With DFT-r2SCAN, we obtain for Al-site Mn at the commensurate NiAl(110)/3C-SiC(111) heterointerface, Si-terminated on the SiC side (1 solute per 1.16 nm², 10:14 surface unit cell match, twist angle 10.9°, SiC strain 1.4% and -0.6%) (remark: not checked against measurements; an idealized interface, with no sites tried inside the SiC; may not be fully relaxed; includes a transfer of charge that parted faces wouldn't have) a FS segregation energy on the SiC side of the fracture with respect to substitutional solute in bulk NiAl (negative favors segregation) of 1.70 eV. Calculations on Ti substituting for Al at the coincidence interface of NiAl(110) with bcc Ta(110) (one solute atom per 0.70 nm², matched at 2:3 surface cells, rotated by 0°, Ta strained by 0.1% and 0.1%) with DFT-r2SCAN (remark: not checked against measurements; an idealized interface, with no sites tried inside the Ta; the conductor would break within itself first) yield an E_seg^FS, substitutional solute from bulk NiAl to the NiAl fracture surface (negative = bound) of -0.19 eV. Calculations on Cu substituting for Ni at the coincidence interface of NiAl(110) with Ta-terminated WC-type TaN(0001) (one solute atom per 1.51 nm², matched at 13:20 surface cells, rotated by 16.1°, TaN strained by 1.5% and -0.6%) with DFT-r2SCAN (remark: not checked against measurements; an idealized interface, with no sites tried inside the TaN; the host has moments that may be an artifact; the conductor would break within itself first) yield a FS segregation energy on the TaN side of the fracture with respect to substitutional solute in bulk NiAl (negative favors segregation) of 0.21 eV.